Task: estimate the r²SCAN+rVV10 result for TaBa2O4 (I4/mmm, #139) ([001] axis strained by +1.6%, remaining dimensions unchanged).
Answer: density of states within about 0.2 eV of the Fermi level 0.306 states/eV per atom, energy relative to the unstrained cell 2.719 meV/atom and uniaxial stress, positive in tension 3.154 GPa

Q: What does HSE06 give for Ru3Fe (Pmm2, #25)?
A: The density of states within about 0.2 eV of the Fermi level is 0.579 states/eV per atom and the mean Fermi velocity is 7.134 10⁵ m/s.

Task: estimate the HSE06 result for BAlPSb (Fmm2, #42).
Answer: calculated band gap 0.40 eV

Task: estimate the PBEsol result for PtRuBaO6 (P-31m, #162).
Answer: density of states within about 0.4 eV of the Fermi level 0.620 states/eV per atom and energy relative to the P312 order 2.183 meV/atom